First-principles data

With ωB97M-V/SMD//B3LYP-D4 with no outer waters, we obtain for [Ti(C3H5O3)(OH)(H2O)3]2+ (solvent: water) (distorted octahedral, singlet, ligand bound by 1 alcohol O and 1 carboxyl O, protonated at carboxyl O; ligand, in any protonation state: L-lactate) a Ti charge in Knizia's intrinsic atomic orbital scheme of 1.52 e, an intrinsic atomic orbital charge on the L-lactate ligand of -0.05 e, an IAO partial charge of the OH ligand of -0.19 e, a mean IAO fragment charge per aquo ligand of 0.24 e and a partial charge on the most positive H atom from intrinsic atomic orbital analysis of 0.457 e.